First-principles data

| crystal | system | theory | remark | result |
|---|---|---|---|---|
| the aqueous cleavage of the Ge-Si bond of Ge(OSiH3)3-SiH3 (a cluster model of SiGe under its native oxide) by water | 3 further explicit waters, in pure water, direct path with no adduct | ωB97M-V/C-PCM//B3LYP-D4 | this method missed its lab check; ωB97M-V's barriers for Ge and SiGe are far above those from measured etch rates | activation free energy at 25 °C (largest rise from the reactants or any earlier minimum) 192.7 kJ/mol; log10(k_Eyring/s⁻¹) per bond at 25 °C in pure water -21.0 |
| water attack on Si(SiH3)3-H (a cluster analogue of silicon) with Si–H bond rupture in aqueous media | in pure water, 3 extra waters treated explicitly, direct reaction without adduct formation, not the most favorable pathway found | ωB97M-V/SMD//B3LYP-D4 | this method missed its lab check | activation free energy at 25 °C (largest rise from the reactants or any earlier minimum) 146.7 kJ/mol |